cesium thallium erbium bromide Cs₂TlErBr₆ in No. 14 by r2SCAN+rVV10 => formation energy -1.91 eV/atom
As1 In1 Mn1 O5 in No. 9 by r2SCAN+U+rVV10 => formation energy -1.78 eV/atom